Task: estimate the DFT-r2SCAN result for ThCu6Si2 [P4/mmm].
Answer: shear elastic modulus 66 GPa and elastic modulus 172 GPa

Q: What does DFT-HSE06 give for MgHfN₂ [I4₁/amd, no. 141]?
A: The computed direct gap E_g^dir is 1.79 eV, the volumetric mass density is 8.59 g cm⁻³ and the E_compound − E_competing phases is -148 meV/atom.

Q: What does DFT-r2SCAN give for the (210) surface of FeB-type MnB [Pnma]?
A: The surface energy is 2.5 J/m^2.

Task: estimate the r2SCAN+rVV10 result for CaAgBi [P63mc].
Answer: enthalpy of formation -0.7 eV/atom